DFT results

formula & space group & system & theory & remark & result \\
\hline
tetragonal Sr2IrCoSi2 & P-4m2 & neutral Si vacancy defect, 24 atoms per supercell & hybrid DFT (HSE06) & - & density of states N(E) averaged over approximately EF ± 0.4 eV 0.479 states/eV per atom \\
trigonal Li2WF6 & P-31m & neutral O interstitial, 27 atoms per supercell & rVV10 & - & density of states N(E) averaged over approximately EF ± 0.4 eV 0.584 states/eV per atom \\
Nb2Mo2CN3 & P2/m & O substituting for N (site 2 of 3), 1 in 12 & DFT (r2SCAN) & - & density of states N(E) averaged over approximately EF ± 0.4 eV 0.306 states/eV per atom \\
monoclinic Ti4Nb2CN5 & C2/m & - & DFT (r2SCAN) & - & density of states N(E) averaged over approximately EF ± 0.4 eV 0.400 states/eV per atom \\
tetragonal LaZnNiGe2 & I-4m2 & In atom occupying a Zn lattice site, 1-in-5 replacement & DFT (PBEsol) & - & density of states N(E) averaged over approximately EF ± 0.4 eV 0.287 states/eV per atom \\
MoCuAl2 & P4/mmm & - & HISS & - & density of states N(E) averaged over approximately EF ± 0.4 eV 0.196 states/eV per atom; degree of spin polarisation around EF 33.98 %; maximum site-projected spin moment 0.718 μ_B \\
tetragonal Mg2MnAu9 & P4/mmm & neutral Mg antisite on the Au site (site 1 of 4), 24 atoms per supercell & HISS & doubtful & density of states N(E) averaged over approximately EF ± 0.4 eV 0.216 states/eV per atom \\
WMo2Ru5 & Fmm2 & - & rev-vdW-DF2 & - & density of states N(E) averaged over approximately EF ± 0.4 eV 0.849 states/eV per atom \\
hexagonal Mg2Sc3Ni3 & P63/mcm & Au atom occupying a Ni lattice site, 1-in-12 replacement & DFT (r2SCAN) & - & density of states N(E) averaged over approximately EF ± 0.4 eV 0.755 states/eV per atom \\
monoclinic Ni5Cu3In4 & P2/m & - & hybrid DFT (HSE06) & - & density of states N(E) averaged over approximately EF ± 0.4 eV 0.370 states/eV per atom \\
tetragonal IrCoSi & P4/nmm & Ag atom occupying an Ir lattice site, 1-in-8 replacement & DFT (r2SCAN) & doubtful: a missing or small moment may come from starting with too little spin, or none & density of states N(E) averaged over approximately EF ± 0.4 eV 0.918 states/eV per atom \\
CaMg6Gd & P-6m2 & - & DFT (r2SCAN) & - & density of states N(E) averaged over approximately EF ± 0.4 eV 0.586 states/eV per atom; degree of spin polarisation around EF -1.76 %; maximum site-projected spin moment 7.514 μ_B \\